DFT results

Task: estimate the r2SCAN result for a Zn atom (bonded to 4 O; 3.56 Å from the defect) at an O vacancy holding two H (charge 0; as two H on metals; the missing O was bonded to 4 Zn; nearest metals Zn at 1.7 Å, Zn at 2.0 Å, Zn at 2.5 Å, Zn at 3.1 Å and Zn at 3.4 Å) in amorphous In-Zn oxide (In:Zn = 1:3) (remark: such values missed their lab check; a learned potential made the glass; includes a lasting rearrangement of the glass).
Answer: quadrupole coupling C_Q of ⁶⁷Zn -18.3 MHz and field-gradient asymmetry η 0.56

Task: estimate the HSE06 on r2SCAN geometries result for a Zn atom (bonded to 5 O; to 4 O without the defect; 3.57 Å from the defect) at an O vacancy (charge +2; the missing O was bonded to 1 Ga and 2 Zn; nearest metals Ga at 1.8 Å, Zn at 2.1 Å, Zn at 2.5 Å, Zn at 3.2 Å and Zn at 3.6 Å) in amorphous Ga-Zn oxide (Ga:Zn = 1:5) (remark: such values missed their lab check; a learned potential made the glass).
Answer: quadrupole coupling C_Q of ⁶⁷Zn -24.5 MHz